Computed values

DFT (r2SCAN) predicts that Ag$_4$Zn (Pnma, no. 62) has an elastic shear modulus of 24 GPa and an elastic modulus (E) of 67 GPa.